First-principles data

- tetragonal PbTiO₃: GGA-PBEsol lattice constant a 3.876 angstrom, unit-cell parameter c 4.186 angstrom [measured: a = 3.902, c = 4.143 Å (tetragonal perovskite)]
- rhombohedral SnSi₄C₅ in R3m, neutral vacant silicon site (site 2 of 4), 40-atom simulation cell, with respect to the elemental phases: PET-OMat-S (machine-learned potential) formation energy E_f 6.75 eV
- orthorhombic Ge₃Si₅ in Pmm2, gallium-on-germanium substitution (site 1 of 3), 1 out of 12: DFT-LDA calculated E_gap (HOMO-LUMO) 0.000 eV
- rhombohedral MgPtO₂ in R-3m, neutral vacant platinum site, 28-atom simulation cell, with respect to the elemental phases: optB88-vdW (remark: doubtful: it includes the strain energy of another functional's geometry) formation energy E_f 4.50 eV